Calculations on the conversion of adsorbed CH3CHC(C)O and adsorbed oxygen into adsorbed CH2CHC(C)O and adsorbed OH on Mo(321) with RPBE//rev-vdW-DF2 yield an activation barrier from the separately adsorbed reactants of 1.24 eV. Calculations on the conversion of adsorbed CH3C(CH2)CC(CH2)CH3 and adsorbed oxygen into adsorbed CH3C(CH)CC(CH2)CH3 and adsorbed OH on Ru(10-11) with RPBE//rev-vdW-DF2 yield an activation barrier from the separately adsorbed reactants of 1.22 eV. Calculations on the conversion of adsorbed C2H4 and adsorbed oxygen into adsorbed CH2CH and adsorbed OH on Ir(111) with optB88-vdW//rev-vdW-DF2 (remark: the same calculation in rev-vdW-DF2 missed its lab check) yield an activation barrier from the separately adsorbed reactants of 1.33 eV. Calculations on the conversion of adsorbed RhCl(CO)2 and adsorbed boron into adsorbed Rh(CO)2 and adsorbed BCl on Rh(111) with optB88-vdW//rev-vdW-DF2 (remark: the same calculation in rev-vdW-DF2 missed its lab check) yield an activation barrier from the separately adsorbed reactants of 0.36 eV.